Calculated properties

* thermal atomic layer deposition of TiN from Ti(CH3)Cl3 followed by (CH3)2NNH2 on the mixed N/Ti-terminated TiN(100) surface, doses: 10 Pa for 2 s then 100 Pa for 10 s, with 5 s purges: a mean-field microkinetic model on r2SCAN+rVV10//rev-vdW-DF2 (worse than guessing on published processes) (remark: this model missed its lab check; the model lacks some of a nitride's states, so a lack of growth may be false; growth from the precursor alone may be false; the model has no sink for the precursor's carbon, so any that stays limits growth; no growth of TiN; that may be false, as this functional puts deposition too far uphill) net per-cycle N growth at 100 °C 0.00 atoms/nm², net per-cycle Ti growth at 100 °C 0.00 atoms/nm², net per-cycle N growth at 200 °C 0.00 atoms/nm², net per-cycle Ti growth at 200 °C 0.00 atoms/nm², net per-cycle N growth at 300 °C 0.00 atoms/nm², net per-cycle Ti growth at 300 °C 0.00 atoms/nm²